[TPSS] KRb₃H₄ (potassium rubidium hydride) [Pm3̄m] (remark: doubtful: it includes the strain energy of another functional's geometry): energy relative to the composition-weighted average of RbH and KH in their Fm3̄m forms = 5.959 meV per atom